Calculated properties

* AgCu₂SbS₄ (I-42m, #121), n-type carriers: r2SCAN with spin–orbit coupling (remark: The undoped crystal's own electrons and holes change the coefficient by 10 μV/K or more up to 10¹⁸ per cm³ at 300 K, up to 10¹⁹ at 600 K and up to 10²⁰ at 900 K, and the second set's often at heavier doping and lower temperature too. Those values hang on the gap, and on giving electrons and holes the same relaxation time. r2SCAN usually makes a gap too narrow. HSE06 gives these bands a gap of 0.72 eV) thermoelectric power at 900 K and a carrier density of 1e+18 cm⁻³ -9 μV K⁻¹, thermoelectric power at 900 K and a carrier density of 1e+19 cm⁻³ -30 μV K⁻¹, thermoelectric power at 900 K and a carrier density of 1e+20 cm⁻³ -136 μV K⁻¹, thermoelectric power at 900 K and a carrier density of 1e+21 cm⁻³ -99 μV K⁻¹
* 4H-Au: PBEsol with spin–orbit coupling superconducting critical temperature Tc at μ* = 0.10 0.00 K, superconducting critical temperature Tc at μ* = 0.16 0.00 K
* WMoSe₄ (P-6m2, #187): r2SCAN with spin–orbit coupling (remark: The undoped crystal's own electrons and holes change the coefficient by 10 μV/K or more up to 10¹⁸ per cm³ at 900 K, and the second set's often at heavier doping and lower temperature too. Those values hang on the gap, and on giving electrons and holes the same relaxation time. r2SCAN usually makes a gap too narrow. HSE06 gives these bands a gap of 1.27 eV) Seebeck coefficient S of the undoped material at 600 K -90 μV K⁻¹, Seebeck coefficient S of the undoped material at 900 K -34 μV K⁻¹
* AlOF (Pnma): r²SCAN per-axis rms displacement of Al atoms from equilibrium at 0 K 0.043 Å, per-axis rms displacement of O atoms from equilibrium at 0 K 0.051 Å, per-axis rms displacement of F atoms from equilibrium at 0 K 0.058 Å